## triclinic CsCuCl6 (P-1, No. 2)
r²SCAN+rVV10 shifted to the HSE06 gap results
α at 589 nm (direct transitions only): 6.7 per μm

## monoclinic SrCrN2 (P2_1/c, No. 14)
r²SCAN shifted to the HSE06 gap results
α at 589 nm (direct transitions only): 33 per μm

## SrBi2OsO8 (Cmmm)
r²SCAN shifted to the HSE06 gap results
α at 589 nm (direct transitions only): 23 per μm

## monoclinic Cu2NiO2 (C2/c, No. 15)
r²SCAN shifted to the HSE06 gap results
α at 589 nm (direct transitions only): 6.1 per μm